Task: estimate the DFT-LDA result for orthorhombic Cd3Mg4O7 (space group Imm2, no. 44).
Answer: hole effective mass (harmonic mean over directions) 1.316 m_e

Task: estimate the r²SCAN result for wurtzite aluminium antimonide (space group P63mc, no. 186) (on the lattice of GaSb).
Answer: incompressibility 62 GPa
In the lab, unstrained AlSb (zincblende, F-43m) shows a bulk modulus of 58 GPa.

Task: estimate the GGA-PBE result for HfTiGe2O8 (space group Pm) (+1.6% uniaxial strain along [010]) (remark: doubtful).
Answer: hole effective mass (harmonic mean over directions) 3.693 m_e

Task: estimate the r2SCAN+D3(BJ) result for In2Sb2SeTe5 (space group Pm) (remark: doubtful: it includes the strain energy of another functional's geometry).
Answer: enthalpy of formation -0.29 eV per atom